DFT results

We ran hybrid DFT (HSE06) on V_O defect in the interface region of SiO2 on Si(111) (interface 1, depth 0.6 Å into a-SiO2, 2 silicon neighbors) (remark: one site in one model; shallow levels aren't counted) and found that its charge state stable for all Fermi levels in the Si band gap is 0.00 e.